First-principles data

When La on the Nb site (La$_{\mathrm{Nb}}$) in cubic Nb$_{3}$Sn (1 in 24) is calculated with HSE06 hybrid DFT, the density of states within about 0.4 eV of the Fermi level is 0.787 states/eV per atom.
When a neutral vacant Cu site (Va$_{\mathrm{Cu}}$) in YScCu (P4/nmm) (24-atom cell, from the pure elements) is calculated with r²SCAN+SOC (remark: doubtful: it includes the strain energy of another functional's geometry), the formation energy is 1.25 eV.
We ran GGA-PBEsol on Mo substituting for Zr (7-fold site) in Zr5InPb3 (P63/mcm) (1 in 20) and found that its density of states within about 0.4 eV of the Fermi level is 0.647 states/eV per atom.
We ran GGA-PBEsol on Cd3ZnMg2SeSTe4 (Cm, monoclinic) and found that its mean electron effective mass is 0.10 m_e.
When the (001) surface of ZrIr (Cmcm) (4.3 Å film) is calculated with r2SCAN meta-GGA, the surface energy is 1.92 J/m2.
We ran MS-PBEl on BaRh$_{2}$B$_{2}$ (I4/mmm) and found that its density of states within about 0.4 eV of the Fermi level is 0.266 states/eV per atom.
We ran GGA-PBEsol on a (010)-oriented film of IrGa$_{2}$O$_{6}$ (about 10 Å thick (on the ordered crystal's own axes), with Se for the outermost O) and found that its density of states within about 0.2 eV of the Fermi level is 0.533 states/eV per atom, its spin polarisation near the Fermi level is 0.62 % and its largest spin moment on one atom is 0.075 μB.
When Ru on the Rh site (Ru$_{\mathrm{Rh}}$) (next to 6 Rh and 6 Sn) in Rh$_{5}$Sn$_{3}$ (Cmmm) (1 in 20) is calculated with GGA-PBEsol, the density of states within about 0.4 eV of the Fermi level is 0.583 states/eV per atom.